First-principles data

At the r²SCAN+D3(BJ) level, SOCl2 (P21/c, monoclinic) (at 4 GPa) (remark: doubtful) shows a hole mass (harmonic mean over directions) of 2.643 m_e.
At the r²SCAN level, TiCs2I3Cl3 (Fmm2, orthorhombic) shows a hole mass (harmonic mean over directions) of 0.724 m_e.
According to rVV10, C16H6F4N2O2 (P21/c, monoclinic) (at 6 GPa) (remark: doubtful) has a hole mass (harmonic mean over directions) of 2.379 m_e.
According to LDA, WSSe (P-6m2, hexagonal) has a hole mass (harmonic mean over directions) of 0.749 m_e.
At the GGA-PBEsol level, Bi2Si3O9 (P63/m) (+2.4% uniaxial strain along [1-100]) shows a hole mass (harmonic mean over directions) of 2.071 m_e, an energy relative to the unstrained cell of 2.592 meV/atom and a uniaxial stress, positive in tension of 2.724 GPa.
According to PBEsol+D3(BJ), CsRb2I3Br6 (C2/m) (remark: doubtful) has a hole mass (harmonic mean over directions) of 1.019 m_e.
At the r²SCAN+D3(BJ) level, C2H6Zn (P21/c, monoclinic) (remark: doubtful) shows a hole mass (harmonic mean over directions) of 1.732 m_e.
At the mTASK level, C5H4N2O3Se2 (P-1) (remark: doubtful) shows a hole mass (harmonic mean over directions) of 3.058 m_e.
At the WC level, Ba2TiSnO6 (P4/mmm) (+3.6% shear strain between [001] and [110]) (remark: doubtful) shows a hole mass (harmonic mean over directions) of 1.089 m_e.
According to r²SCAN+D3(BJ), CCl2F3I (Cmce, orthorhombic) has a hole mass (harmonic mean over directions) of 1.383 m_e.
At the GGA-PBEsol level, LaCsS2 (R-3m, rhombohedral) ((11-20) biaxial strain, ε∥ = +1.6%, ε⊥ = 0) (remark: doubtful) shows a hole mass (harmonic mean over directions) of 0.828 m_e.
According to r²SCAN, Zn4CdMgO6 (P3, trigonal) has a hole mass (harmonic mean over directions) of 0.657 m_e.
According to r²SCAN+rVV10, VNbCaO6 (Cm, monoclinic) (+4.5% shear, axes [010] and [100]) (remark: doubtful) has a hole mass (harmonic mean over directions) of 3.603 m_e.
At the MS2 level, MgCd3S2Te2 (Pmm2, orthorhombic) (-1.6% isotropic strain within the (100) plane) shows a hole mass (harmonic mean over directions) of 0.317 m_e.
At the r²SCAN+rVV10 level, CH8N4O4Te (P-1, triclinic) (-1% isotropic strain within the (100) plane) shows a hole mass (harmonic mean over directions) of 2.558 m_e, an energy relative to the unstrained cell of -0.045 meV/atom and a mean in-plane stress, positive in tension of -0.142 GPa.
At the GGA-PBEsol level, AlInCu2O4 (P2/m, monoclinic) (at 3 GPa) shows a hole mass (harmonic mean over directions) of 1.104 m_e.
According to LDA, rutile GeO2 has a hole mass (harmonic mean over directions) of 1.276 m_e.
According to r²SCAN, Cs2TeCl4Br2 (I4/mmm, tetragonal) has a hole mass (harmonic mean over directions) of 1.497 m_e.
According to r²SCAN, Ba2SiO4 (P21/m, monoclinic) (-1.2% isotropic strain within the (100) plane) (remark: doubtful: two programs disagree under PBEsol) has a hole mass (harmonic mean over directions) of 6.117 m_e.
At the LMBJ level, Mg4RbSb3 (P4/mmm, tetragonal) shows a hole mass (harmonic mean over directions) of 0.648 m_e.
According to optB88-vdW, Al5PSb4 (I-4, tetragonal) has a hole mass (harmonic mean over directions) of 0.227 m_e.
At the GGA-PBEsol level, AlTlCs2Cl6 (Fm-3m, cubic) (+1.5% isotropic strain within the (111) plane) shows a hole mass (harmonic mean over directions) of 1.219 m_e, an energy relative to the unstrained cell of 0.834 meV/atom and a mean in-plane stress, positive in tension of 0.342 GPa.
At the LDA level, Rb2SBr4 (I4/mmm, tetragonal) (+4.5% shear, axes [100] and [001]) (remark: doubtful) shows a hole mass (harmonic mean over directions) of 5.947 m_e.
At the r²SCAN+D3(BJ) level, C2ClNO (P-1, triclinic) (at 1.5 GPa) (remark: doubtful) shows a hole mass (harmonic mean over directions) of 3.812 m_e.
According to GGA-PBEsol, ZnLi2GeO4 (I-42m, tetragonal) (remark: doubtful) has a hole mass (harmonic mean over directions) of 1.619 m_e.
At the HSE12s level, C9H6FNO3Se (P-1) (on the lattice of C9H6FNO3S) (remark: doubtful) shows a hole mass (harmonic mean over directions) of 3.344 m_e.
At the PBEsol+D3(BJ) level, C4H12CuN2O4 (P21/c) (at 1 GPa) shows a hole mass (harmonic mean over directions) of 4.924 m_e and a largest spin moment on one atom of 0.555 μB.
At the GGA-PBEsol level, Al2Te3 (I41md, tetragonal) shows a hole mass (harmonic mean over directions) of 0.372 m_e.
At the GGA-PBEsol level, SbNO (I212121) (-4.5% uniaxial strain along [001], other dimensions held) shows a hole mass (harmonic mean over directions) of 2.398 m_e, an energy relative to the unstrained cell of 2.905 meV/atom and a uniaxial stress, positive in tension of -1.031 GPa.
According to LMBJ, NbHf2AlO8 (I-4m2, tetragonal) has a hole mass (harmonic mean over directions) of 2.829 m_e.
According to r²SCAN, weberite-type La3TaO7 (Cmcm) has a hole mass (harmonic mean over directions) of 2.135 m_e.
According to r²SCAN, RbVN2 (Fd-3m) (on the lattice of CsVN2) (remark: doubtful) has a hole mass (harmonic mean over directions) of 0.289 m_e.